- transition state of the gas-phase ligand exchange GeH4 + Al(N(CH3)2)3 → GeH3N(CH3)2 + AlH(N(CH3)2)2, singlet path: ωB97X-D3(BJ) Ge-H distance (breaking bond) 1.76 Å, Ge-H Mayer bond order (breaking bond) 0.49, Al-N distance (breaking bond) 1.91 Å, Al-N Mayer bond order (breaking bond) 0.73, Ge-N distance (forming bond) 2.14 Å, Ge-N Mayer bond order (forming bond) 0.45